| Compound | Space group | Method | Hole effective mass parallel to the layers [m0] | Hole DOS mass m$_{dh}$ [m0] | Valence-band effective DOS at 300 K [cm⁻³] | Valence-band separation E$_{v1}$ − E$_{v2}$ within the VBM spin channel [eV] | Energy separation between the spin-up and spin-down valence-band maxima [eV] |
|---|---|---|---|---|---|---|---|
| Co$_5$FeO$_{12}$ (cobalt iron oxide) | C2/m, monoclinic | r2SCAN+U+rVV10 | 2.6 | 3.8 | 1.9e+20 | 0.09 | 0.11 |